We ran r2SCAN meta-GGA on BaY2TiO6 in Pnma and found that its net spin moment is 0.0 Bohr magnetons per atom.